We ran r2SCAN meta-GGA on Ba2 Bi1 O6 Te1 (space group Fm3̄m, No. 225) and found that its real permittivity ε′ at 633 nm is 5.1 and its ε″(633 nm) is 0.59. When Np2AsSe (space group P4/mmm) is calculated with r2SCAN meta-GGA, the net magnetic moment μ is 2.08 μB/atom. We ran r2SCAN+rVV10 on Bi3 In1 S6 (space group R3m, No. 160) and found that its linear pressure coefficient of E_g is -137 meV/GPa, its calculated slope of E_g versus the natural logarithm of volume is 4.20 eV, its calculated volume deformation potential of the minimum direct band gap is 4.20 eV and its modulus of hydrostatic compression is 30.8 GPa. When Cs2Yb2BiP (space group P4mm) is calculated with r2SCAN+rVV10, the Cs 5p orbital occupancy per atom is 5.9, the occupied Cs 5p band center relative to the valence band maximum is -10.86 eV, the Yb 5d orbital occupancy per atom is 1.5, the Yb 4f orbital occupancy per atom is 13.9, the occupied Yb 4f band center relative to the valence band maximum is -0.08 eV and the Bi 6s orbital occupancy per atom is 1.6. When O10 Ru3 Sr2 (space group P1̄, No. 2) is calculated with r2SCAN meta-GGA, the elastic constant C24 is -0.8 GPa, the elastic constant C25 is 2.3 GPa, the elastic constant C26 is -6.9 GPa, the elastic constant C34 is 40.0 GPa, the elastic constant C35 is 1.7 GPa and the elastic constant C36 is -3.6 GPa. We ran r2SCAN+rVV10 on Br1 F2 Tl1 (space group C2/m, No. 12) and found that its calculated bandgap is 1.81 eV. We ran r2SCAN+rVV10 on C₁₆H₁₂F₃N₃O₃S (space group P1̄, No. 2) and found that its calculated bandgap is 2.71 eV. We ran r2SCAN meta-GGA on dysprosium oxytelluride (space group I4/mmm, No. 139) and found that its shear elastic modulus is 44.4 GPa, its Young modulus is 114 GPa, its Poisson's ratio ν is 0.29, its ρ is 8.46 g cm⁻³, its modulus of hydrostatic compression is 87.2 GPa and its universal anisotropy index (5G_V/G_R + K_V/K_R − 6) is 1.6. We ran r2SCAN + SOC on ReCO4N3H6 (space group P-1) and found that its hole-band spin splitting is 0.00 meV, its valence-band spin-splitting constant is 0.00 eV Å, its spin splitting of the conduction band is 0.00 meV and its spin-splitting coefficient α_CB is 0.00 eV Å. We ran r2SCAN meta-GGA on Ca3Al2N4 (space group Pnna) and found that its conduction-band density-of-states effective mass is 0.43 m₀, its CB effective density of states at 300 K is 7.1e+18 per cm³, its gap to the next-higher conduction band is 0.51 eV, its effective mass (holes) is 4.0 m₀, its m*_DOS,h is 8.3 m₀ and its N_v at 300 K is 6e+20 per cm³. When ordered Sr₀.₇₅Ca₀.₂₅Ag (space group Pm, No. 6) is calculated with r2SCAN meta-GGA, the Sr 4d contribution to N(E_F) in states per eV per Sr atom is 0.65, the Ca 3d contribution to N(E_F) in states per eV per Ca atom is 0.44 and the Ag 4d contribution to N(E_F) in states per eV per Ag atom is 0.025. We ran r2SCAN+U+rVV10 on Ni1 O6 Se2 Tl2 (space group C2/m, No. 12) and found that its conduction-band effective mass is 22.00 m₀. When As1 Sb1 Se2 Sn4 (space group P2/m, No. 10) is calculated with r2SCAN+rVV10, the nearest-neighbour Sn–As distance is 2.90 Å, the nearest-neighbour Sn–Se distance is 2.96 Å and the nearest-neighbour Sn–Sb distance is 2.98 Å. We ran r2SCAN meta-GGA on C1 Cr2 Mo1 (space group Cmcm, No. 63) and found that its avg. Bader charge (Mo) is 0.43 e, its avg. Bader charge (Cr) is 0.56 e and its avg. Bader charge (C) is -1.55 e. When Ag5 Mg3 Sn1 (space group P6₃/mcm, No. 193) is calculated with r2SCAN meta-GGA, the avg. Bader charge (Mg) is 1.57 e, the avg. Bader charge (Ag) is -0.86 e and the avg. Bader charge (Sn) is -0.39 e. When Ta3W (space group P2/m) is calculated with r2SCAN meta-GGA, the average volume per atom is 17.4 Å^3/atom. We ran r2SCAN meta-GGA on YHfZn4 (space group Pmmm) and found that its bandwidth of hyperbolic dispersion is 0.00 eV and its mean imaginary dielectric constant ε₂ due to interband transitions at wavelengths of 800 to 2500 nm is 27. When Dy2 O7 V2 (space group Fd3̄m, No. 227) is calculated with r2SCAN+U, the opposite-spin valence band edge below the VBM is 1.30 eV and the opposite-spin conduction band edge above the CBM is 1.01 eV. When Al18 Cr2 Mg3 (space group Fd3̄m, No. 227) is calculated with r2SCAN + SOC, the spin-only magnetisation is 0.09 T. We ran r2SCAN meta-GGA on Al3 Hf2 Rh1 (space group R3̄m, No. 166) and found that its nearest-neighbour Rh–Al distance is 2.58 Å and its nearest-neighbour Hf–Al distance is 2.99 Å. We ran r2SCAN+rVV10 on Bi3 Sr5 (space group P6₃/mcm, No. 193) and found that its μ_0M is 0.037 T and its P(E_F) is 27 %. We ran r2SCAN meta-GGA on Ag5 Cu2 (space group I4/mmm, No. 139) and found that its mean imaginary dielectric constant ε₂ due to interband transitions at wavelengths of 800 to 2500 nm is 5.3. We ran r2SCAN meta-GGA on Mg2 Ni1 Pt1 (space group I4/mmm, No. 139) and found that its bulk elastic modulus is 118 GPa. We ran r2SCAN meta-GGA on Mo3 Ta1 W2 (space group P4/mmm, No. 123) and found that its volume-normalized absorption cross section of a small nanosphere in water (400–700 nm) is 10 μm²/μm³ and its volume-normalized absorption cross section of a small nanosphere in water (700–1350 nm) is 4.1 μm²/μm³.